Simulation summary

compound & symmetry & system & functional & remark & result \\
\hline
ordered Hf$_{0.5}$Zr$_{0.5}$O$_2$ & No. 7 & cobalt atom occupying a hafnium lattice site (Co$_{Hf}$), polar orthorhombic phase, Hf and Zr in alternate (001) planes, charge -2, spin 3/2, about C1 symmetry, nucleus: Co with 6 O at 2.08 to 2.28 Å, part of the defect and with the most spin & DD-PBE0 on HSE06 geometries & not checked against measurements & ⁵⁹Co nuclear quadrupole coupling constant -63.8 MHz \\
HCl-induced Zr–O bond scission in ZrF$_3$-OSi(OH)$_3$ (a cluster representing zirconium silicate) in water & - & 3 extra explicit H2O, [preassociated etchant] = 1 M, via initial coordination of the entering group to the metal & PBE0-D3(BJ)/SMD//B3LYP-D4 & this method missed its lab check; the metal has fewer neighbors than in many solids, so may react far more easily than its film; the metal may hold too few waters; ωB97M-V's barriers on metals are below measured ones; forms with a further bridge, which can be much lower, were left out & ΔG‡ at 25 °C (maximum rise in G from the reactants or any prior minimum) 45.0 kJ/mol; log10 k (Eyring, per bond, k in s⁻¹, 25 °C, 1 M preassociated etchant) 4.9 \\
InMe3 adsorbed on bare WC(0001), ending in W & - & coverage 1.14 per nm², reacted: split into InCH3 (on W) and 2 × CH3 (on W), 2 In-C bonds opened & r2SCAN+rVV10 & this method missed its lab check & energy change on reactive adsorption of the gas-phase molecule (negative if exothermic) -5.01 eV \\
F-terminated amorphous Al$_2$O$_3$ (7.2 F nm⁻²) & - & surface Al atom (bonded to 4 O and F, and to F of the adsorbate; 3.2 Å below the adsorbate-free surface's top heavy atom) beside reacted F2 (split into 2 × F (on Al)), θ = 0.90 nm⁻² & r2SCAN ΔSCF on r2SCAN+rVV10 geometries & its lab check passed, but had no case like this; one small patch, and a learned potential made the glass; the surface is metastable, as it has a lower form; its calibration, in a metal, may not carry over; other products may be lower & Al 2p3/2 binding energy (referenced to the vacuum level of the adsorbate-free surface, calibrated to one measured line) 80.97 eV \\
bare TiN(100) & - & surface Ti atom (bonded to 5 N, and to O of the adsorbate; level with the adsorbate-free surface's top heavy atom) beside intact adsorbed WOCl4, coverage 0.86 per nm² & r2SCAN ΔSCF on r2SCAN+rVV10 geometries & its lab check passed, but had no case like this; its calibration, in a metal, may not carry over & Ti 2p3/2 binding energy (referenced to the Fermi level, calibrated to one measured line) 455.00 eV \\
bare molybdenum (110) substrate & - & band of the antisymmetric N-C stretch of CH3 bonded to N (mixed with the rock of CH3 bonded to N; one mode per cell) at the reacting site after the step SiMe3(NMe2) → SiMe3* + NMe2*, cell area 1.1 nm² & r2SCAN+rVV10 & not checked against measurements; the product may have lower forms & infrared band strength per cell for out-of-plane polarisation 0.0 km/mol \\
pristine β-Si$_3$N$_4$(0001) & - & F atom (bonded to C, and to Si of the surface) of intact adsorbed octafluorocyclobutane, θ = 0.67 nm⁻² & r2SCAN+rVV10 & the surface is metastable, as it has a lower form; at best metastable, as a reacted form is lower & interatomic distance between bonded F and C atoms 1.42 Å; F–Si bond length to the surface 1.95 Å; Δz above the uppermost heavy atom of the adsorbate-free surface 1.1 Å \\
amorphous indium gallium oxide with an atomic In:Ga ratio of 1:2 & - & O atom (neighbours Ga at 1.92 Å (which has 4 O), Ga at 1.95 Å (4 O), Ga at 2.03 Å (5 O), In at 2.59 Å (6 O); 3.77 Å from the defect) at interstitial H (charge -1; as H on metal; nearest metals Ga at 1.5 Å, In at 2.7 Å, Ga at 2.8 Å, Ga at 3.5 Å and Ga at 3.6 Å) & DFT (r2SCAN) & such values missed their lab check; a learned potential made the glass; usually not the lowest form at this charge; includes a lasting rearrangement of the glass & oxygen-17 quadrupolar coupling C_Q 3.90 MHz; EFG tensor asymmetry 0.60 \\
bare Ru(0001) & - & intact adsorbed NiCp2, coverage 0.99 per nm² & r2SCAN on r2SCAN+rVV10 geometries & partly dissociated, with a bond stretched by over 18% & work function of the adsorbate-covered surface 3.68 eV \\
HfO$_2$(001) (monoclinic, clean surface) & - & surface Hf atom (bonded to 5 O, and to O of the adsorbate; 0.8 Å below the adsorbate-free surface's top heavy atom) beside intact adsorbed N2O, θ = 0.95 nm⁻² & HSE06 ΔSCF on r2SCAN+rVV10 geometries & its lab check passed, but had no case like this; the surface is metastable, as it has a lower form; less sure for a transition metal in a compound & Hf 4f7/2 BE shift from the substrate signal 0.08 eV \\
isolated Nb adatom at a close-packed step edge of Ta(110) & - & - & RPBE & - & adatom energy at the step bottom relative to the terrace -1.177 eV \\
one Cl2 molecule on free-standing monolayer h-BN with a 16-atom hole (four rings, fused as in pyrene) whose 10 rim atoms each carry one H & - & the relaxed defect's two sides differ, and one is called the upper & RPBE-D3(0) on r2SCAN+rVV10 geometries & r2SCAN+rVV10 missed its lab check on the few such cases measured; bonds of the sheet break open; the molecule pulls one of the sheet's atoms from its place; HCl comes free of the sheet; one such state, which may not be the lowest & energy relative to the free gas (dissociated) -2.50 eV \\